Simulation summary

Calculations on a (11-20)-oriented surface of rhombohedral Ga4AlP5 (R3m) (7.6 Å film) with revPBE yield a conduction band minimum below the vacuum level of 3.95 eV.